Simulation summary

organosilicate glass (SiCOH) with one methyl group to each Si (modelled as Si22C22O33H66), reaction Si-CH3 + NH3 → Si-NH2 + CH4 of one molecule with one Si-CH3 bond, at one 1.84 Å bond picked for a low transition state, with the attacked Si bonded to 3 O and 1 C, and the leaving C to 3 H and 1 Si at angles of 111°, 111° and 112° to the bond, in the product by r2SCAN+rVV10 (remark: the glass is a bond-switching model) => distance of the molecule's nitrogen atom from the attacked silicon atom 1.69 angstrom
hydrogenated amorphous silicon carbide (a-SiC:H, 42 at.% H, Si₄₀C₄₄H₆₀ cell), reaction Si-CH3 + NH3 → Si-NH2 + CH4 of one molecule with one Si-CH3 bond, at one 1.85 Å bond picked for a low transition state, with the attacked Si bonded to 4 C, and the leaving C to 3 H and 1 Si at angles of 105°, 111° and 116° to the bond, in the product by r2SCAN+rVV10 (remark: the glass is a bond-switching model) => distance of the molecule's nitrogen atom from the attacked silicon atom 1.71 angstrom
non-crystalline SiCN hydrogenated to 39 at.% H (cell formula Si₃₆N₂₂C₂₈H₅₄), reaction Si-H + NH3 → Si-NH2 + H2 of one molecule with one Si-H bond, at one 1.49 Å bond picked as typical, with the attacked Si bonded to 2 H and 2 C, and the leaving H to 1 Si, in the product by r2SCAN+rVV10 (remark: the glass is a bond-switching model) => distance of the molecule's nitrogen atom from the attacked silicon atom 1.73 angstrom